{"compound": "InAlO₃(21-30) surface", "space_group": "P6₃mc", "method": "r²SCAN", "surface energy γ [J m⁻²]": 1.49}
{"compound": "Zr10N11", "space_group": "P-3m1", "system": "(0001) surface", "method": "r²SCAN", "surface energy γ [J m⁻²]": 0.36}
{"compound": "Ta₄Rh₃(21-31) surface", "space_group": "P6/mmm", "method": "r²SCAN", "surface energy γ [J m⁻²]": 2.60}
{"compound": "La₃Si(170) surface", "space_group": "Cmcm", "method": "r²SCAN", "surface energy γ [J m⁻²]": 0.85}
{"compound": "Mg₃Rh₂Pd₂Pb(104) surface", "space_group": "P4/mmm", "method": "r²SCAN", "surface energy γ [J m⁻²]": 1.12}
{"compound": "La3AgSnS7", "space_group": "P63", "system": "(10-10) surface", "method": "r²SCAN+rVV10", "surface energy γ [J m⁻²]": 0.76}
{"compound": "V₂TcSi(210) surface", "space_group": "F-43m", "method": "GGA-PBEsol", "surface energy γ [J m⁻²]": 2.62}
{"compound": "ScNbRu2", "space_group": "F-43m", "system": "(310) surface", "method": "r²SCAN", "surface energy γ [J m⁻²]": 1.51}
{"compound": "Si15C17", "space_group": "P-42m", "system": "(110) surface", "method": "r²SCAN", "remark": "may be polar", "surface energy γ [J m⁻²]": 2.97}
{"compound": "Rh3CuGa6", "space_group": "P3m1", "system": "(01-13) surface", "method": "r²SCAN", "surface energy γ [J m⁻²]": 1.28}
{"compound": "Mg6Cd6Sn12BiP23", "space_group": "P1", "system": "(101) surface", "method": "r²SCAN", "remark": "may be polar", "surface energy γ [J m⁻²]": 0.74}
{"compound": "Hf₇AsO₁₆(100) surface", "space_group": "P1", "method": "r²SCAN", "surface energy γ [J m⁻²]": 1.21}
{"compound": "ordered Hf₀.₂₅Ti₀.₇₅O₂(001) surface", "space_group": "Cm", "method": "r²SCAN+rVV10", "surface energy γ [J m⁻²]": 0.85}
{"compound": "Y₂BeTe₄(111) surface", "space_group": "Pnma", "method": "r²SCAN+rVV10", "surface energy γ [J m⁻²]": 0.58}
{"compound": "LiZn₃InS₅(13-1) surface", "space_group": "P1", "method": "r²SCAN+rVV10", "surface energy γ [J m⁻²]": 0.70}
{"compound": "Rb₄NaVWO₄F₈(111) surface", "space_group": "Cm", "method": "r²SCAN+rVV10", "surface energy γ [J m⁻²]": 0.33}
{"compound": "full-Heusler Fe₂TaAl(110) surface", "space_group": "Fm-3m", "system": "no spin", "method": "r²SCAN", "surface energy γ [J m⁻²]": 3.23}
{"compound": "Ir₁₅Ga₁₆(0001) surface", "space_group": "R-3m", "method": "r²SCAN", "surface energy γ [J m⁻²]": 1.22}
{"compound": "LiInI₂(001) surface", "space_group": "I-42d", "method": "r²SCAN+rVV10", "remark": "perhaps lowered by a distortion", "surface energy γ [J m⁻²]": 0.18}
{"compound": "Mg₁₂Zn₃GeSe₁₆(110) surface", "space_group": "I-43m", "method": "r²SCAN", "remark": "perhaps lowered by a distortion", "surface energy γ [J m⁻²]": 0.72}
{"compound": "Sr2PtO3", "space_group": "Imm2", "system": "(101) surface", "method": "r²SCAN+rVV10", "remark": "may be polar", "surface energy γ [J m⁻²]": 1.15}
{"compound": "RuIrSiP(001) surface", "space_group": "P2₁/c", "method": "r²SCAN", "surface energy γ [J m⁻²]": 1.85}
{"compound": "Ni₅PtZn₂(112) surface", "space_group": "P-4m2", "method": "r²SCAN", "surface energy γ [J m⁻²]": 1.74}
{"compound": "BeSe (beryllium selenide)", "space_group": "R3m", "system": "(11-23) surface", "method": "r²SCAN", "remark": "may be polar", "surface energy γ [J m⁻²]": 0.70}